Compound, Symmetry, System, Theory, Remark, Result
triclinic HSbS₂, "P-1, no. 2", "neutral Sb-on-S antisite defect (Sb_{S}) (next to 1 H), 32 atoms per supercell", HSE06+D3(BJ), "doubtful: a missing or small moment may come from starting with too little spin, or none", theoretical largest gap near E_F 0.891 eV; theoretical energy separation between the highest filled and lowest empty states 0.000 eV; total spin moment m_s of the cell 0.000 μ_B; maximum atom-resolved spin moment 0.000 μ_B
cubic RhNiAl₂, "Fm-3m, no. 225", "(110) face, slab thickness = 4.1 Å", DFT (r2SCAN), -, surface formation energy 1.84 J/m^2